Computed values

one P atom on unsupported pristine monolayer WS2 in the 1H phase by r2SCAN+rVV10 (remark: not checked against measurements) -> further energy gain over its best ordinary site (at a site where it displaces an atom of the sheet, at coarser settings) 1.44 eV